According to DFT-r2SCAN, Li₂NaF₃ in P3̄m1 has a calculated density of 2.79 g/cm^3, an energy above the convex hull of competing phases of 38 meV per atom and an E_coh per atom of 4.20 eV/atom.

At the DFT-r2SCAN level, CoNi₃O₄ in Pm3̄m shows a calculated density of 6.79 g/cm^3, an energy above the convex hull of competing phases of 42 meV per atom and an E_coh per atom of 4.89 eV/atom.

At the DFT-r2SCAN level, CaO₆ in Fddd shows a calculated density of 2.72 g/cm^3, an energy above the convex hull of competing phases of 192 meV per atom and an E_coh per atom of 3.48 eV/atom.

At the DFT-PBE level, MoCrLiF₆ in C2/c shows a calculated density of 3.97 g/cm^3 and an E_coh per atom of 4.47 eV/atom.

At the r2SCAN+rVV10 level, TlI in Cmcm shows a calculated density of 7.20 g/cm^3, an energy above the convex hull of competing phases of -326 meV per atom and an E_coh per atom of 2.63 eV/atom. In the lab, it shows a density of 7.1 g/cm³ (298 K) and a cohesive energy of 425 kJ/mol, or 2.2 eV per atom (heats of formation).

According to DFT-r2SCAN, GaZnSc₄ in P6̄m2 has a calculated density of 4.28 g/cm^3, an energy above the convex hull of competing phases of 11 meV per atom, an E_coh per atom of 3.80 eV/atom and a density of states at the Fermi energy of 0.86 per eV per atom.

At the DFT-r2SCAN level, Cu₂CsF₇ in P4/mmm shows a calculated density of 4.47 g/cm^3, an energy above the convex hull of competing phases of 9 meV per atom and an E_coh per atom of 3.43 eV/atom.

According to DFT-PBE, NaMnFeH7 in Imm2 has a calculated density of 2.97 g/cm^3, an energy above the convex hull of competing phases of 164 meV per atom, an E_coh per atom of 2.47 eV/atom and a density of states at the Fermi energy of 0.01 per eV per atom.

At the DFT-PBE level, GaIrZr in P6̄2m shows a calculated density of 11.22 g/cm^3, an energy above the convex hull of competing phases of -129 meV per atom, an E_coh per atom of 6.23 eV/atom and a density of states at the Fermi energy of 0.57 per eV per atom.

According to DFT-r2SCAN, InLiRb₂F₆ in Fm3̄m has a calculated density of 4.59 g/cm^3, an energy above the convex hull of competing phases of -24 meV per atom and an E_coh per atom of 4.10 eV/atom.

According to DFT-r2SCAN, NpPd2Ge2 in P21/m has a calculated density of 10.49 g/cm^3, an energy above the convex hull of competing phases of -8 meV per atom, an E_coh per atom of 4.77 eV/atom and a density of states at the Fermi energy of 0.49 per eV per atom.

At the DFT-r2SCAN level, hollandite Mo₄KO₈ in I4/m shows a calculated density of 6.26 g/cm^3, an energy above the convex hull of competing phases of 67 meV per atom, an E_coh per atom of 5.58 eV/atom and a density of states at the Fermi energy of 0.38 per eV per atom.